Computed values

The reaction Zn (adatom) + In (top layer) → Zn (top layer) + In (adatom) (an adatom's exchange into the top layer) on clean InP(110) (1.47 nm² cell) was studied in transition-state theory on rev-vdW-DF2//r²SCAN+rVV10 (remark: not checked against measurements), where its log10 of the rate constant in s⁻¹ at 400 °C equals 4.9, its log10 of the rate constant in s⁻¹ at 550 °C equals 6.4 and its log10 of the rate constant in s⁻¹ at 700 °C equals 7.4.
gaseous TeHI (name: hydridoiodotellurium) was studied in binary-encounter-Bethe (BEB) theory on Hartree-Fock orbitals with an ωB97M-V threshold (remark: not checked against measurements), where its electron-impact ionisation rate coefficient for Maxwellian electrons at kT = 2 eV equals 7.8e-16 m³/s, its electron-impact ionisation rate coefficient for Maxwellian electrons at kT = 3 eV equals 5e-15 m³/s, its electron-impact ionisation rate coefficient for Maxwellian electrons at kT = 5 eV equals 2.6e-14 m³/s and its electron-impact ionisation rate coefficient for Maxwellian electrons at kT = 10 eV equals 1e-13 m³/s.
The Cl–vacancy complex in cubic Mo (space group Im-3m) (Cl coordination: 9 Mo, incl. E_f(vacancy), Cl source: HCl, H2 released) was studied in r²SCAN+rVV10 on rescaled r²SCAN geometries (remark: not checked against measurements), where its solution energy E_sol excluding zero-point energy equals 3.99 eV and its dissolution energy with r2SCAN zero-point correction equals 3.98 eV.
Within ωB97M-V//ωB97X-D3(BJ), the gas-phase ion-pair formation e⁻ + GeMe3(OiPr) → GeMe3⁻ + OiPr⁺ (rearranged) + e⁻ (remark: not checked against measurements) is found to have a 0 K thermochemical limit for the reaction of 8.40 eV.